DFT results

With r2SCAN+rVV10, we obtain for V (110) bonded to anatase-structured TiO2 (101) a metal–substrate distance of 1.35 Å.

Calculations on the interface between Ni2Si and Si (111), with interfacial Zn with r²SCAN yield a γ_int of 0.51 J/m2.

Calculations on the cubic InAs (100)/orthorhombic MoO3 (100) heterointerface with r2SCAN+rVV10 with HSE06 band edges yield a barrier height for holes going from InAs to MoO3 of 2.94 eV and a barrier height for electrons going from MoO3 to InAs of 0.03 eV.

Calculations on Nb0.8Zr0.2O2.4 on single-layer WSe2 with r2SCAN with hybrid band edges (remark: a learned potential made the glass; this method failed its lab check) yield a conduction band offset (CBO, barrier for electrons) of -0.336 eV and a valence band offset (VBO, barrier for holes) of 3.692 eV.

With r2SCAN+rVV10, we obtain for trigonal Sb2Te (0001) grown on cubic InAs (111)A (remark: this method failed a lab check: work of separation) an interface separation energy of 0.50 J/m2.

Calculations on V on AlN(0001) with r²SCAN yield a γ_int of 2.21 J/m2.

With r2SCAN with hybrid band edges, we obtain for Ge2Ta2O9 on GaN (remark: a learned potential made the glass; this method failed a lab check: barrier for electrons) a conduction band offset (CBO, barrier for electrons) of 1.667 eV.

With r2SCAN with hybrid band edges, we obtain for Y0.8Si0.2O1.6 on single-layer WS2 (remark: a learned potential made the glass; this method failed its lab check) a conduction band offset (CBO, barrier for electrons) of 3.107 eV and a valence band offset (VBO, barrier for holes) of 1.074 eV.

Calculations on hexagonal Tc (0001) grown on cubic RuSi (110) with r2SCAN+rVV10 yield a shortest nearest-neighbor distance across the interface of 2.36 Å and an interface dipole potential of -0.39 eV.

With r²SCAN, we obtain for Si→Al substitution at the TiN(111)/Si(111) junction interface (sheet concentration of 0.65×10¹⁴ atoms/cm²) (remark: the reference site may not be converged; an idealized interface; this method failed its lab check) an interfacial segregation energy (Si bulk reference) of -1.03 eV.

Calculations on an YScO3/BiSc0.75In0.25O3 heterostructure, pseudomorphic on AgNbO3(001) with a dielectric-dependent hybrid+SOC yield a barrier height for holes going from YScO3 to BiSc0.75In0.25O3 of -0.952 eV, a calculated band gap of YScO3 of 6.764 eV and a calculated band gap of BiSc0.75In0.25O3 of 3.615 eV.

With r2SCAN+rVV10, we obtain for orthorhombic IrGe (001) grown on tetragonal Ba4Sb2O (001) (remark: this method failed a lab check: work of separation) an interface separation energy of 1.14 J/m2.

Calculations on rhombohedral Bi2Te3 (0001) grown on orthorhombic RuSb2 (010) with r2SCAN+rVV10 yield an interface separation energy of 0.30 J/m2, a shortest nearest-neighbor distance across the interface of 3.10 Å and an interface dipole potential of -0.23 eV.

Calculations on Pd (111) bonded to polar orthorhombic hafnia-structured ZrO2 (110) with r2SCAN+rVV10 (remark: this method failed a lab check: a work of adhesion's change between two substrates) yield a work of interfacial separation per unit area of 1.62 J/m2, a W_adh (upper limit 2 × metal surface energy) of 1.62 J/m2 and a wetting angle of 98 °.

With r2SCAN with hybrid band edges, we obtain for Ga0.6Ti0.4O1.7 on single-layer WSe2 (remark: a learned potential made the glass; this method failed its lab check) a conduction band offset (CBO, barrier for electrons) of 0.249 eV and a valence band offset (VBO, barrier for holes) of 3.554 eV.

With HSE06, we obtain for substitutional La on the W site at the WSi2(110)/Si(001) interface (sheet concentration of 1.12×10¹⁴ atoms/cm²) (remark: another sort of site lies lower; an idealized interface; the same calculation in r2SCAN failed its lab check) a dopant energy at the interface relative to that in bulk WSi2 of -5.76 eV and a dopant-induced shift of the electron Schottky barrier of -0.22 eV.